First-principles data

Q: What does HSE06 hybrid DFT give for In5AlP6 [#156]?
A: The computed band-gap energy is 1.74 eV.

Task: estimate the DFT (PBEsol) result for Pb4Ge3Sn [#8].
Answer: computed band-gap energy 0.00 eV

Q: What does HSE06 hybrid DFT give for BaCaHgF6 [#44]?
A: The computed band-gap energy is 5.02 eV.

Task: estimate the r2SCAN meta-GGA result for AlZn3 [R-3m] (+3% biaxial strain in the (0001) plane).
Answer: computed band-gap energy 0.00 eV

Q: What does r²SCAN+rVV10 give for Nb5V2 [#166]?
A: The computed band-gap energy is 0.00 eV.

Task: estimate the rev-vdW-DF2 result for LuSbSe [#139].
Answer: computed band-gap energy 0.00 eV

Task: estimate the r²SCAN+rVV10 result for CsKSe [#131].
Answer: computed band-gap energy 1.77 eV

Task: estimate the HSE06 hybrid DFT result for Sn3SSe2Te3 [P3m1] (on the lattice of Pt3SSe2Te3).
Answer: computed band-gap energy 0.00 eV